crystal  system  theory  remark  result
α-cristobalite SiO2(101) with 4.9 single silanols per nm²  reaction O-H* + BMe3 → O-BMe2* + CH4 (first ligand exchange), 1.63 nm² cell  transition-state theory on HSE06-D3(BJ)//r2SCAN+rVV10 with a CCSD(T) cluster correction  r2SCAN+rVV10 missed its lab check on barriers  log10 of the rate constant of crossing the barrier in s⁻¹ (from the adsorbed state, 300 °C) 2.2; log10 of the rate constant of crossing the barrier in s⁻¹ (from the adsorbed state, 400 °C) 3.5
mono-Cl-terminated Si(100)-(2×1) (one Cl bonded to each dimer atom)  etch step (*Si)GeCl3 + Cl(g) → *Si• + GeCl4(g) (Cl• breaking the last Ge-Si back bond, from the Ge side; once the site has reacted with 2 Cl2; Ge in place of the reacting Si atom), 1.18 nm² cell  transition-state theory on HSE06-D3(BJ)//r2SCAN+rVV10 with a ωB97M-V cluster correction  r2SCAN+rVV10 missed its lab check on barriers; a lower path may exist; includes the strain of a crowded layer; semilocal DFT tends to lower or remove radicals' barriers  log10 of the rate constant of crossing the barrier in s⁻¹ (from the adsorbed state, 25 °C) 2.6; log10 of the rate constant of crossing the barrier in s⁻¹ (from the adsorbed state, 250 °C) 6.8
Si0.5Ge0.5(100)(2×1)-H with all dimer atoms singly H-terminated  reaction Si-H* + AlMe3 → Si-AlMe2* + CH4 (ligand exchange on a hydrogen-ended surface), 1.22 nm² cell  transition-state theory on ωB97M-V//r2SCAN+rVV10 with a CCSD(T) cluster correction  not checked against measurements; one random arrangement of the alloy  log10 of the rate constant of crossing the barrier in s⁻¹ (from the adsorbed state, 300 °C) 1.8; log10 of the rate constant of crossing the barrier in s⁻¹ (from the adsorbed state, 400 °C) 3.4
NH2/NH-terminated β-Si3N4(10-10) (4.5 NH2 nm⁻², 4.5 NH nm⁻²)  reaction NH2* + HCOOH → O2CH* + NH3 (surface group's replacement), 1.32 nm² cell  transition-state theory on ωB97M-V//r2SCAN+rVV10  not checked against measurements; a barrierless path may exist  log10 of the rate constant of crossing the barrier in s⁻¹ (from the adsorbed state, 300 °C) 3.3; log10 of the rate constant of crossing the barrier in s⁻¹ (from the adsorbed state, 400 °C) 4.7
otherwise H-covered 4H-SiC(000-1) with bilayer steps  reaction SiH3* + H* → SiH2* + H2(g) (elimination from an adsorbed fragment; the group's H leaves with the other site's H) at an atom of a step's edge and the lower terrace's nearest (Si-SiH3 and C-H), 2.62 nm² cell  transition-state theory on ωB97M-V//r2SCAN+rVV10 with a CCSD(T) cluster correction  not checked against measurements  log10 of the rate constant of crossing the barrier in s⁻¹ (1100 °C) 0.6; log10 of the rate constant of crossing the barrier in s⁻¹ (1350 °C) 2.5; log10 of the rate constant of crossing the barrier in s⁻¹ (1600 °C) 3.9
(2×1)-reconstructed Ge(100) surface with each dimer atom capped by a single H  etch step (*Ge)GeF3 + HF(g) + H2O(g) → *GeH + GeF4(g) + H2O(g) (HF breaking the last Ge-Ge back bond, with H2O as the proton's relay; once the site has reacted with 2 HF), 1.28 nm² cell  transition-state theory on RPBE//r2SCAN+rVV10  r2SCAN+rVV10 missed its lab check on barriers  log10 of the rate constant of crossing the barrier in s⁻¹ (from the adsorbed state, 25 °C) -30.7; log10 of the rate constant of crossing the barrier in s⁻¹ (from the adsorbed state, 250 °C) -13.0; log10 of the rate constant of crossing the barrier in s⁻¹ (from the adsorbed state, 600 °C) -3.5
bare InP(110)  reaction PH2C(CH3)3(g) → PHC(CH3)3* + H* (dissociative adsorption; PHC(CH3)3 goes to the In atom and H to the P atom) at two top atoms that surface each other across a trough (bare In and bare P), 1.47 nm² cell  transition-state theory on HSE06-D3(BJ)//r2SCAN+rVV10  r2SCAN+rVV10 missed its lab check on barriers  log10 of the rate constant of crossing the barrier in s⁻¹ (from the adsorbed state, 400 °C) 8.2; log10 of the rate constant of crossing the barrier in s⁻¹ (from the adsorbed state, 550 °C) 9.0; log10 of the rate constant of crossing the barrier in s⁻¹ (from the adsorbed state, 700 °C) 9.6
clean w-ZnO(10-10)  ligand transfer O* + NbF5 → O-NbF4* + F*, which hands F to a top Zn atom (originally bonded to 3 O), 1.34 nm² cell  transition-state theory on RPBE//r2SCAN+rVV10  not checked against measurements; a higher saddle may lie on the way  log10 of the rate constant of crossing the barrier in s⁻¹ (from the adsorbed state, 150 °C) 8.2; log10 of the rate constant of crossing the barrier in s⁻¹ (from the adsorbed state, 250 °C) 9.2; log10 of the rate constant of crossing the barrier in s⁻¹ (from the adsorbed state, 350 °C) 9.8
hydroxylated m-HfO2(-111), OH_t = 2.3 nm⁻² and OH_br = 2.3 nm⁻² (t = terminal, br = bridging)  reaction O-H* + Hf(MeCp)2Me(OMe) → O-Hf(MeCp)Me(OMe)* + MeCpH (first ligand exchange), 1.31 nm² cell  transition-state theory on r2SCAN+rVV10  this method missed its lab check on barriers; a higher saddle may lie on the way; crowded by its periodic images  log10 of the rate constant of crossing the barrier in s⁻¹ (from the adsorbed state, 100 °C) -3.0; log10 of the rate constant of crossing the barrier in s⁻¹ (from the adsorbed state, 200 °C) 0.3; log10 of the rate constant of crossing the barrier in s⁻¹ (from the adsorbed state, 300 °C) 2.5; log10 of the rate constant of crossing the barrier in s⁻¹ (from the adsorbed state, 400 °C) 4.0
clean Si(001)-2×1, strained by −1.5% in its plane  reaction P (second layer) + Si (top layer) → P (top layer) + Si (second layer) (direct exchange between the top two layers; the two bonded atoms swap places directly, with no adatom or vacancy to help), 2.29 nm² cell  transition-state theory on RPBE//r2SCAN+rVV10  not checked against measurements; a higher saddle may lie on the way; its electronic state is in doubt  log10 of the rate constant of crossing the barrier in s⁻¹ (400 °C) 4.4; log10 of the rate constant of crossing the barrier in s⁻¹ (600 °C) 6.5; log10 of the rate constant of crossing the barrier in s⁻¹ (800 °C) 7.7; log10 of the rate constant of crossing the barrier in s⁻¹ (1000 °C) 8.6
bare α-MoO3(010)  ligand transfer O* + BBr3 → O-BBr2* + Br*, which hands Br to a top Mo atom (originally bonded to 6 O), 1.29 nm² cell  transition-state theory on rev-vdW-DF2//r2SCAN+rVV10  not checked against measurements; a higher saddle may lie on the way; its electronic state is in doubt; the saddle covers only a later part of the step; the slab may be too thin  log10 of the rate constant of crossing the barrier in s⁻¹ (from the adsorbed state, 150 °C) 6.3; log10 of the rate constant of crossing the barrier in s⁻¹ (from the adsorbed state, 250 °C) 7.5; log10 of the rate constant of crossing the barrier in s⁻¹ (from the adsorbed state, 350 °C) 8.3
fully strained Si0.75Ge0.25(001)-(2×1) on the Si lattice, H-covered, in-plane strain −1.0%  reaction Si3H8(g) + H* → SiH3* + Si2H6(g) (exchange with a surface group; the molecule's Si atom gives one of its own H atoms to the leaving group, and takes the surface's) at a surface Si atom, 2.36 nm² cell  transition-state theory on ωB97M-V//r2SCAN+rVV10  not checked against measurements; one random arrangement of the alloy  log10 of the rate constant of crossing the barrier in s⁻¹ (from the adsorbed state, 800 °C) 3.8; log10 of the rate constant of crossing the barrier in s⁻¹ (from the adsorbed state, 1000 °C) 5.3